{"compound": "RuIn2", "space_group": "P4/mmm", "method": "DFT (r2SCAN)", "ΔEf [eV atom⁻¹]": -0.16}